Calculated properties

Ba1 Hg1 I2 O2 Pb1 (Cm) / LDA / mean electron effective mass 0.72 m_e
Cd2 Cs1 Li2 Rb1 Te4 (C222) / PBEsol / mean electron effective mass 0.16 m_e
Al3 As2 In3 P4 (P3m1), (0001) in-plane biaxial strain of +1% / MS0 / mean electron effective mass 0.12 m_e
1T-HfSe₂ / HLE17 / mean electron effective mass 0.56 m_e
Zn2Sc2S2Se3 (P-3m1) / LDA / mean electron effective mass 0.43 m_e
La2TaNbO8 (P2) / PBEsol / mean electron effective mass 2.31 m_e
InAl5Sb6 (Pm), -1% biaxial strain in the (001) plane / LDA (remark: doubtful: the result may have an error that comes from the set-up or the analysis) / mean electron effective mass 0.15 m_e
Cd1 F4 H2 (C2/m), under 5 GPa / TASK / mean electron effective mass 0.56 m_e